Crystal & System & Functional & Remark & Result \\
\hline
amorphous Si$_3$N$_4$, surface groups: 4.3 NH$_2$/nm² + 4.3 NH/nm² & reaction Hf(NMe2)4 → HfC8H24N4* (in which the surface's N-Si bond parts; Hf(NMe2)4 = tetrakis(dimethylamido)hafnium), A = 1.16 nm² per cell & r2SCAN+rVV10 & one patch of a glass that a learned potential made; the slab has a lower form & partial charge of the reacting Si atom at the transition state from Bader analysis 3.07 e \\
a-SiO$_2$ (1.4 free OH nm⁻²) & etch step (*O)3SiF + HF(g) + HF(g) → (*O)2SiF2 + *OH + HF(g) (HF breaking the Si-O back bond, with a second HF as the proton's relay), central Si with r(Si–F) = 1.58 Å and r(Si–O) = 1.62, 1.64, 1.66 Å before reaction, scissile bond 1.66 Å, A$_{cell}$ = 1.45 nm² & r2SCAN+rVV10 & one patch of a glass that a learned potential made; one site of one small amorphous model; the surface is metastable, as it has a lower form; charges from the smooth valence density & net atomic charge of the reacting Si in the TS from Bader analysis 3.24 e; net atomic charge of the reacting O in the TS from Bader analysis -1.54 e \\